MoSSe on WSe2 (bilayer, AbA CbC, Se-Mo-S bottom to top), sites lettered from the bottom, anions in capitals, strained to a common lattice
functional: RPA@PBEsol on r2SCAN+rVV10 geometries
remark: not checked against measurements; sensitive to the layer spacing, which this method didn't relax
total energy relative to the AbA BaB configuration: 24.56 meV per unit cell

MoSe2/H-WSTe heterobilayer (AbA CbC stacking, Janus layer Te–W–S, all listed bottom to top), sites lettered from the bottom, anions in capitals, strained to a common lattice
functional: DFT (LDA)
remark: not checked against measurements
total energy relative to the AbA BaB configuration: 55.11 meV per unit cell
interlayer gap Δz between the interfacial atomic planes: 3.483 angstrom
potential step (top vacuum minus bottom vacuum): -1172.2 mV
interlayer C-mode frequency (rigid-layer approximation): 6.8 cm^-1
interlayer breathing mode frequency in the rigid-layer approximation: 22.9 cm^-1

WSSe on WSe2 (bilayer, AbA CbC, Se-W-S bottom to top), sites lettered from the bottom, anions in capitals, strained to a common lattice
functional: rev-vdW-DF2
remark: not checked against measurements; sensitive to the choice of valence shells
total energy relative to the AbA BaB configuration: 28.95 meV per unit cell
interlayer gap Δz between the interfacial atomic planes: 3.330 angstrom